Simulation summary

HfZrSe2Te2, isolated sheet, +3.6% in-plane biaxial strain; PBE; energy relative to the unstrained structure: 18.82 meV per atom; average in-plane stress (tensile positive): 1.901 N/m
Ag3In3SnSb (Pm), under biaxial strain of -1.2% in the (010) plane; PET-OMAD-S (machine-learned potential); energy relative to the unstrained structure: 1.127 meV per atom; average in-plane stress (tensile positive): -0.633 GPa